{"compound": "gallium chromium telluride (Ga₂CrTe₄)", "space_group": "P3̄m1", "method": "r2SCAN", "volumetric mass density [g/cc]": 5.47, "signed distance to the hull of all other phases (positive above) [meV/atom]": 46, "atomisation energy per atom [eV/atom]": 3.00, "DOS at EF [per eV per atom]": 0.36}
{"compound": "Mg-Co-Zn compound MgCoZn", "space_group": "Imma", "method": "r2SCAN", "shear modulus G [GPa]": 55, "modulus of elasticity in tension [GPa]": 138}